{"compound": "H/Ru(0001) (θ = 1 ML, fcc hollows)", "system": "reaction BuSH → SBu* + H* (by S-H scission; BuSH = butanethiol), 1.01 nm² of surface per supercell", "method": "optB88-vdW//r2SCAN+rVV10", "remark": "r2SCAN+rVV10 missed its lab check on barriers", "activation barrier (from the adsorbed state) [eV]": 1.04, "transition-state energy (relative to the separated reactants) [eV]": 0.35}
{"compound": "the reaction SiHI* → SiH* + I* on Si-terminated TiSi(210) (axes b < c < a)", "method": "r2SCAN+rVV10//rev-vdW-DF2", "remark": "not checked against measurements", "reaction energy (each species adsorbed separately) [eV]": 0.15}
{"compound": "ScSi", "space_group": "No. 63", "system": "0.2 at.% Sc-rich", "method": "r2SCAN + transition-state theory with r2SCAN vibrations", "remark": "this method missed its lab check on diffusion in compounds; a lower path may exist", "Arrhenius activation energy at 300 °C of the net-transport (not tracer) diffusivity of Sc (along c) [eV]": 1.97, "log10 of the net-transport (not tracer) diffusivity of Sc in cm²/s at 100 °C (along c)": -30.4, "log10 of the net-transport (not tracer) diffusivity of Sc in cm²/s at 300 °C (along c)": -21.1, "log10 of the net-transport (not tracer) diffusivity of Sc in cm²/s at 400 °C (along c)": -18.6, "prefactor of the net-transport (not tracer) diffusivity of Sc (along c) [cm²/s]": 0.0002, "activation volume of the net-transport (not tracer) diffusivity of Sc (along c) [atomic volumes]": 0.29}
{"compound": "dissociative electron attachment to gas-phase HfHF₂ yielding HfHF⁻ + F", "method": "ωB97M-V//ωB97X-D3(BJ)", "remark": "not checked against measurements", "thermochemical threshold energy at 0 K [eV]": 6.30}
{"compound": "amorphous Si₃N₄ surface with 4.3 F/nm² and 4.3 NH/nm²", "system": "etch step (*N)2SiF2 + CH3F(g) → (*N)SiF3 + *N(CH3) (CH3F breaking the Si-N back bond; once the site has reacted with 1 HF), cleavage of the 1.72 Å bond of the Si initially coordinated by F at 1.58 and 1.58 Å and N at 1.72 and 1.74 Å, cell area 1.16 nm²", "method": "transition-state theory on HSE06-D3(BJ)//r2SCAN+rVV10", "remark": "r2SCAN+rVV10 missed its lab check on barriers; its edge-sharing tetrahedra may be unusually reactive; one patch of a glass that a learned potential made; one site of one small amorphous model; the surface is metastable, as it has a lower form", "log10 of the rate of crossing the barrier in s⁻¹ (from the gas at 1 Torr, per free site, 25 °C)": -43.8, "log10 of the rate of crossing the barrier in s⁻¹ (from the gas at 1 Torr, per free site, 250 °C)": -24.1, "log10 of the rate of crossing the barrier in s⁻¹ (from the gas at 1 Torr, per free site, 600 °C)": -13.4, "log10 of the rate constant of crossing the barrier in s⁻¹ (from the adsorbed state, 25 °C)": -39.8, "log10 of the rate constant of crossing the barrier in s⁻¹ (from the adsorbed state, 250 °C)": -18.0, "log10 of the rate constant of crossing the barrier in s⁻¹ (from the adsorbed state, 600 °C)": -6.4}
{"compound": "HF₂⁻-induced splitting of Si(NH₂)₃-N(CH₃)SiH₃ (SiCN model cluster) at its Si–N bond under aqueous conditions", "system": "associative pathway, 3 additional explicit waters, etchant concentration 1 mol/L", "method": "ωB97M-V/C-PCM//B3LYP-D4", "remark": "this method missed its lab check; the change with temperature is unreliable; probably overstates the barrier, as another protonated group would leave first; ωB97M-V's Si-N barriers are far below those from measured etch rates", "log10 of the Eyring rate per bond in s⁻¹ (80 °C, 1 mol/L of etchant)": 1.7}
{"compound": "L21 InTiCu₂", "system": "r2SCAN-relaxed structure", "method": "PBEsol + Boltzmann transport with a constant mean free path", "remark": "not checked against measurements", "transverse orbital magnetoresistance Δρ/ρ (averaged over three axes, with field times mean free path at 100 T nm) [%]": 0.18, "transverse orbital magnetoresistance Δρ/ρ (averaged over three axes, with field times mean free path at 1000 T nm) [%]": 10, "longitudinal orbital magnetoresistance Δρ/ρ (averaged over three axes, with field times mean free path at 100 T nm) [%]": 0.26, "longitudinal orbital magnetoresistance Δρ/ρ (averaged over three axes, with field times mean free path at 1000 T nm) [%]": 13}
{"compound": "methyl-terminated amorphous SiO₂ with residual OH (2.8 Si-CH₃ and 1.4 OH per nm²), a model of SiOCH", "system": "reaction OH* + MeSO3H → O3SMe* + H2O (MeSO3H = methanesulfonic acid), 1.45 nm² of surface per supercell", "method": "r2SCAN+rVV10", "remark": "this method missed its lab check on barriers; a higher saddle may lie on the way; a lower path may exist; one patch of a glass that a learned potential made; the saddle covers only part of the step; the slab may have a lower form", "activation barrier (from the adsorbed state) [eV]": 0.91, "transition-state energy (relative to the separated reactants) [eV]": -0.06}